Computed values

Within HSE06+D3(BJ), SiSe2 [P63/mmc] (remark: doubtful) is found to have a density of states within about 0.2 eV of the Fermi level of 0.296 states/eV per atom. Within SOGGA11, ordered Ga0.5Al0.5Sb [Pmm2, #25] (remark: doubtful: it includes the strain energy of another functional's geometry) is found to have an energy of formation of -0.09 eV/atom.